Calculated properties

When Ta2Co3Cu in R-3m is calculated with DFT-PBEsol, the DOS near EF (about ±0.2 eV) is 1.048 states/eV per atom, the Voigt–Reuss–Hill shear modulus is 122.1 GPa, the Hill-averaged Young's modulus is 316.4 GPa, the stiffness matrix element C11 is 440.9 GPa, the stiffness matrix element C12 is 163.7 GPa and the stiffness matrix element C13 is 165.2 GPa.
When Hf2NiIr in Fm-3m is calculated with r2SCAN-L, the DOS near EF (about ±0.2 eV) is 0.810 states/eV per atom.
We ran DFT-r2SCAN on In2Al2PSb3 in P3m1 (on the lattice of In2Al2PAs3) and found that its DOS near EF (about ±0.2 eV) is 0.093 states/eV per atom.
We ran MGGAC on AgAu2In in No. 123 and found that its DOS near EF (about ±0.2 eV) is 0.244 states/eV per atom and its average vF is 13.04 10⁵ m/s.